Task: estimate the r2SCAN+D3(BJ) result for Nb substituting for Ta (next to 6 Se) in Ta2W2Se7Te (Pm) (12.5% Nb).
Answer: D(E) averaged from about 0.4 eV below to about 0.4 eV above E$_F$ 0.421 states/eV per atom

Q: What does PBEsol give for a neutral vacancy on the tungsten sublattice ($\mathrm{V_{W}}$) (next to 4 Nb, 2 Ta and 2 W) in tetragonal TaNb$_2$W$_5$ (No. 139) (32-atom supercell)?
A: The D(E) averaged from about 0.4 eV below to about 0.4 eV above E$_F$ is 0.625 states/eV per atom.

Q: What does r2SCAN give for palladium incorporated on the gold sublattice ($\mathrm{Pd_{Au}}$) (next to 11 Au, 1 Pt and 1 Sr) in triclinic SrPtAu$_{11}$ (No. 2) (sublattice concentration 1/22)?
A: The D(E) averaged from about 0.4 eV below to about 0.4 eV above E$_F$ is 0.291 states/eV per atom.

Q: What does r2SCAN+SOC give for gold incorporated on the copper sublattice ($\mathrm{Au_{Cu}}$) in hexagonal HfCu$_2$ (No. 191) (sublattice concentration 1/24)?
A: The D(E) averaged from about 0.4 eV below to about 0.4 eV above E$_F$ is 0.519 states/eV per atom.

Task: estimate the LDA result for a neutral vacancy on the germanium sublattice ($\mathrm{V_{Ge}}$) (next to 4 Cu and 4 Ta) in tetragonal TaCuGe$_2$ (No. 129) (32-atom supercell).
Answer: D(E) averaged from about 0.4 eV below to about 0.4 eV above E$_F$ 0.292 states/eV per atom

Task: estimate the SCAN result for orthorhombic HfNb$_2$B$_4$ (No. 71).
Answer: D(E) averaged from about 0.4 eV below to about 0.4 eV above E$_F$ 0.169 states/eV per atom

Q: What does HSE06 give for As substituting for N (site 2 of 4) in NbW4CN4 (P3m1) (1 in 16)?
A: The D(E) averaged from about 0.4 eV below to about 0.4 eV above E$_F$ is 0.213 states/eV per atom.

Q: What does r2SCAN give for rhombohedral Ba$_2$Pd$_6$SiP (No. 166)?
A: The D(E) averaged from about 0.4 eV below to about 0.4 eV above E$_F$ is 0.347 states/eV per atom.

Task: estimate the PBEsol result for BaAgSn (P4/nmm).
Answer: D(E) averaged from about 0.4 eV below to about 0.4 eV above E$_F$ 0.646 states/eV per atom

Q: What does vdW-DF2 give for tetragonal K$_2$TaBr$_4$I$_2$ (No. 139)?
A: The D(E) averaged from about 0.4 eV below to about 0.4 eV above E$_F$ is 0.745 states/eV per atom.

Q: What does r2SCAN give for ruthenium incorporated on the germanium sublattice ($\mathrm{Ru_{Ge}}$) in hexagonal Ni$_2$Ge (No. 194) (sublattice concentration 1/12)?
A: The D(E) averaged from about 0.4 eV below to about 0.4 eV above E$_F$ is 0.618 states/eV per atom, the DOS spin polarization near E$_F$ is -6.25 %, the net spin magnetization integrated over the cell is 3.398 μB and the largest local spin magnetic moment μ$_{spin}$ is 1.557 μB.

Q: What does SOGGA11 give for tetragonal LaRuRhAs$_2$ (No. 119)?
A: The D(E) averaged from about 0.4 eV below to about 0.4 eV above E$_F$ is 0.599 states/eV per atom.

Task: estimate the r2SCAN+rVV10 result for Cr substituting for W (site 1 of 2) in W2TiMoTe8 (P3m1) (1 in 6).
Answer: D(E) averaged from about 0.4 eV below to about 0.4 eV above E$_F$ 0.221 states/eV per atom, DOS spin polarization near E$_F$ -4.67 %, net spin magnetization integrated over the cell 0.111 μB and largest local spin magnetic moment μ$_{spin}$ 2.526 μB

Q: What does PBEsol give for a neutral vacancy on the nickel sublattice ($\mathrm{V_{Ni}}$) in cubic HfNi$_4$Au (No. 216) (24-atom supercell)?
A: The D(E) averaged from about 0.4 eV below to about 0.4 eV above E$_F$ is 0.846 states/eV per atom.

Q: What does LDA give for hexagonal V$_4$C$_2$PS (No. 187)?
A: The D(E) averaged from about 0.4 eV below to about 0.4 eV above E$_F$ is 0.617 states/eV per atom.

Task: estimate the r2SCAN result for chlorine incorporated on the sulfur sublattice ($\mathrm{Cl_{S}}$) in orthorhombic MoCS (No. 36) (sublattice concentration 1/12).
Answer: D(E) averaged from about 0.4 eV below to about 0.4 eV above E$_F$ 0.216 states/eV per atom

Q: What does r2SCAN give for neutral tantalum on the niobium site ($\mathrm{Ta_{Nb}}$) in orthorhombic Ta$_2$NbN$_3$ (No. 38) (30-atom supercell)?
A: The D(E) averaged from about 0.4 eV below to about 0.4 eV above E$_F$ is 0.059 states/eV per atom.

Task: estimate the r2SCAN result for Au substituting for Pt (site 2 of 2) in Pt3CuAl8 (C2/m) (1 in 9).
Answer: D(E) averaged from about 0.4 eV below to about 0.4 eV above E$_F$ 0.349 states/eV per atom

Task: estimate the PBEsol result for tetragonal TiRh$_2$Sn (No. 139) (remark: doubtful: the average over energy may be far from the value at the Fermi level itself, and can even change the other way).
Answer: D(E) averaged from about 0.4 eV below to about 0.4 eV above E$_F$ 0.600 states/eV per atom

Q: What does r2SCAN+rVV10 give for arsenic incorporated on the sulfur sublattice ($\mathrm{As_{S}}$) (site 7 of 7) in trigonal W$_3$SnS$_7$Se (No. 156) (sublattice concentration 1/21)?
A: The D(E) averaged from about 0.4 eV below to about 0.4 eV above E$_F$ is 0.152 states/eV per atom.

Q: What does r2SCAN+SOC give for magnesium incorporated on the copper sublattice ($\mathrm{Mg_{Cu}}$) in B2 PdCu (sublattice concentration 1/16) (remark: doubtful)?
A: The D(E) averaged from about 0.4 eV below to about 0.4 eV above E$_F$ is 0.703 states/eV per atom.

Task: estimate the r2SCAN+rVV10 result for a neutral vacancy on the nickel sublattice ($\mathrm{V_{Ni}}$) (next to 11 Ni and 1 Si) in tetragonal Ni$_8$Si (No. 139) (27-atom supercell).
Answer: D(E) averaged from about 0.4 eV below to about 0.4 eV above E$_F$ 1.000 states/eV per atom, DOS spin polarization near E$_F$ -56.40 %, net spin magnetization integrated over the cell 11.2 μB and largest local spin magnetic moment μ$_{spin}$ 0.588 μB

Task: estimate the HSE06 result for trigonal CoAg (No. 164).
Answer: D(E) averaged from about 0.4 eV below to about 0.4 eV above E$_F$ 0.277 states/eV per atom, DOS spin polarization near E$_F$ -14.40 % and largest local spin magnetic moment μ$_{spin}$ 2.267 μB

Q: What does PBEsol give for cubic CaAg$_4$Sb (No. 216)?
A: The D(E) averaged from about 0.4 eV below to about 0.4 eV above E$_F$ is 0.356 states/eV per atom.